DFT results

| crystal | space group | system | theory | remark | result | experiment |
|---|---|---|---|---|---|---|
| U-Ni-Bi compound UNiBi₂ | P4/nmm, #129 | - | PBEsol | not the ground state | wavenumber of the lowest-lying optical phonon at the Brillouin zone centre (negative if imaginary) -29.69 cm^-1 | - |
| Ta-W-Mo compound Ta₅W₄Mo | P4/mmm, #123 | - | EAM (force field) | without LO-TO splitting | highest optical phonon frequency at Γ 204 cm^-1 | - |
| iridium cobalt platinum silicide Ir₂CoPtSi₂ | P3m1, #156 | - | optB88-vdW | doubtful: it includes the strain energy of another functional's geometry | heat of formation -0.31 eV/atom | - |
| W3ZrS8 | P-6m2 | - | LDA | - | c33 75.30 GPa; c44 17.20 GPa; Voigt-Reuss-Hill Poisson ratio ν_VRH 0.258 | - |
| Ca-Mg-Ni-Ga compound CaMgNiGa₂ | P4/mmm, #123 | - | TASK | - | calculated energy gap 0.00 eV | - |
| magnesium mercury zinc telluride Mg₂HgZnTe₄ | R3m, #160 | - | PET-OMat-S (machine-learned potential) | - | wavenumber of the lowest-lying optical phonon at the Brillouin zone centre (negative if imaginary) 22.08 cm^-1 | - |
| TiSiGe | Fdd2 | +2% uniaxial strain along [100] | MACE-MPA-0 (machine-learned potential) | - | atomic volume 15.2 Å³/atom | - |
| Nd-Ni-Sn compound NdNi₄Sn | Cmmm, #65 | - | r2SCAN | - | net magnetic moment μ 0.50 μB per atom | - |
| iron gallium nitride Fe₆Ga₂N | P4/mmm, #123 | ε_biax = +0.8% in the (001) plane | r2SCAN | - | N(E) within ~0.2 eV of E_F 0.555 states/eV per atom; spin polarisation of the electronic states near the Fermi level -48.98 %; largest local magnetic moment (spin contribution) 2.706 Bohr magnetons | - |
| Pb₇HgSe₇Te | P3m1, #156 | - | TM | - | N(E) within ~0.4 eV of E_F 0.094 states/eV per atom | - |
| SrHOCl | P6₃mc, #186 | - | optB88-vdW | - | relative total energy (C2/m phase taken as zero) -4.98 meV/atom | - |
| Sc-Pt-Au-Cu compound ScPtAuCu | Pmmm, #47 | - | r2SCAN | - | length of lattice vector b 3.949 Å; calculated density 13.02 g/cm3; average nearest-neighbor distance 2.774 Å; minimum first-shell distance around Cu 2.774 Å; maximum first-shell Cu–neighbour separation r_max 2.864 Å | - |
| Rh-Ga compound RhGa₂ | Fm3̄m, #225 | - | PET-OMat-S (machine-learned potential) | - | heat of formation -0.43 eV/atom | - |
| WP2 | C2/m | +2.25% shear strain between [010] and [100] | r2SCAN | - | N(E) within ~0.2 eV of E_F 0.270 states/eV per atom; E_strained − E_unstrained 2.829 meV/atom; shear stress 2.742 GPa | - |
| tetragonal SrZrO₃ | I4/mcm, #140 | at 3 GPa | r2SCAN | - | a 5.736 Å; lattice parameter c 8.331 Å; calculated density 5.497 g/cm3; average nearest-neighbor distance 2.186 Å | SrZrO3 (tetragonal perovskite, I4/mcm) at ambient pressure: density = 5.3 g/cm³ (1173 K, theoretical density); SrZrO3 (tetragonal, I4/mcm) at ambient pressure: a = 5.85, c = 8.295 Å (high-temperature form, above 900 C) |
| PtPd2Cu | P4/mmm | - | PET-MAD-S 1.6 (machine-learned potential) | - | wavenumber of the lowest-lying optical phonon at the Brillouin zone centre (negative if imaginary) 126.4 cm^-1 | - |
| barium iron platinum phosphide BaFePtP₂ | F222, #22 | - | r2SCAN | - | heat of formation -0.87 eV/atom | - |
| lanthanum magnesium nitride La₂MgN₃ | Immm, #71 | - | HSE06 | - | wavenumber of the lowest-lying optical phonon at the Brillouin zone centre (negative if imaginary) -397.0 cm^-1 | - |
| RaPtCl6 | R-3m | +0.75% biaxial strain in the (0001) plane | PBEsol | - | median photon energy hν for optical transitions 5.673 eV; E_strained − E_unstrained 0.131 meV/atom; direction-averaged in-plane stress σ_ip (positive for tension) 0.230 GPa | - |
| Sr₄SbAsBr₂ | I4̄m2, #119 | - | PET-OMat-S (machine-learned potential) | - | Hill-averaged shear modulus G_H 15.38 GPa; Young's modulus (Voigt–Reuss–Hill average) 37.93 GPa; c11 68.17 GPa; c12 15.45 GPa; c13 11.61 GPa; c33 24.92 GPa | - |
| LuPd3Au | P1 | P1 order with 44% unlike pairs | HSE06 | - | calculated energy gap 0.00 eV | - |
| BaMoPO6 | P-31c | - | PBEsol | - | net magnetic moment μ 0.11 μB per atom | - |
| PbTiO3 | R3m | on the lattice of PbHfO3 | TASK | - | optical absorption threshold at 10 per micron 4.000 eV; reflectance (589 nm) 16.68 %; optical constant n at 589 nm 2.381; imaginary part of the refractive index at 589 nm 0.000; optical constant n at 193 nm 2.409; imaginary part of the refractive index at 193 nm 0.969 | unstrained PbTiO3 (tetragonal, P4mm): refractive index = 2.75 (at 589 nm) |
| Cd2SiTe4 | I-42m | - | DD-r2SCANH | - | calculated lowest direct bandgap 2.530 eV | - |
| lanthanum cobalt platinum carbide La₂CoPtC | P4/mmm, #123 | with the lattice vectors of La₂CoAuC | PBEsol | - | incompressibility 98 GPa | - |
| CsRbCdNiF6 | F-43m | spins ferromagnetic | PBEsol | - | heat of formation -2.28 eV/atom | - |
| Ba-Pb compound Ba₃Pb₄ | Immm, #71 | - | MACE-MPA-0 (machine-learned potential) | - | atomic volume 42.0 Å³/atom | - |
| Ti₅CN₄ | R3̄m, #166 | - | MACE-MPA-0 (machine-learned potential) | - | heat of formation -1.62 eV/atom | - |
| HfV2WO10 | P4 | at 7.5 GPa | HSE06 | - | calculated lowest direct bandgap 2.551 eV; median photon energy hν for optical transitions 7.771 eV | - |
| calcium nickel palladium oxide Ca₂NiPdO₆ | R3̄, #148 | 100% unlike-species pairs, R3̄ ordering | r2SCAN | - | orientationally averaged effective hole mass (harmonic average) 4.124 mₑ; energy difference ΔE with respect to the R3 ordered configuration 1.829 meV/atom | - |
| NiGaSi₂O₆ | R3, #146 | 50% unlike-species pairs, R3 ordering | vdW-DF2 | - | net magnetic moment μ 0.18 μB per atom | - |
| Ir-Au compound Ir₃Au | P4/mmm, #123 | - | SCAN | doubtful: it includes the strain energy of another functional's geometry | heat of formation 0.25 eV/atom | - |